Computed values

r2SCAN-L gives Hf2ZrAg (P4/mmm) (on the lattice of Hf2NbAg) a N(E) within ~0.2 eV of E_F of 1.113 states/eV per atom and an avg. Fermi velocity v_F of 3.542 10⁵ m/s. PET-OMat-S (machine-learned potential) predicts that Mg6Ga3SiGe2 (C2, #5) has a V/N of 20.0 Å³/atom. r²SCAN predicts that alpha-VIr (Cmmm) (-1.5% uniaxial strain along [100]) (remark: without LO-TO splitting) has a maximum zone-center phonon frequency (no LO-TO splitting) of 362 1/cm. HSE06 gives Ni4Au (R-3m, #166) (pressure: 6 GPa) (remark: doubtful: the cell isn't fully relaxed) a N(E) within ~0.2 eV of E_F of 0.450 states/eV per atom, a DOS spin polarization near E_F of -52.18 % and a largest local spin magnetic moment μ_spin of 1.039 μ_B.